Calculated properties

Task: estimate the HSE06 result for aluminum-site lithium next to the hydrogen interstitial in wurtzite AlN in P63mc, no. 186 (charge +1, spin 1, about Cs symmetry, nucleus: N with 4 Al at 1.87 to 1.90 Å, 2.91 Å from the atom with the most spin, mean of 2 alike) (remark: the ground state is unsure).
Answer: ¹⁴N Fermi contact hyperfine constant 1.48 MHz, nitrogen-14 anisotropic hyperfine parameter (A∥ − a)/2 1.47 MHz, ¹⁴N NQCC 0.25 MHz, η 0.37, spin density integrated over the atom's Voronoi cell 0.050 electrons and N_s↑ − N_s↓ in the atom's PAW sphere 0.002 electrons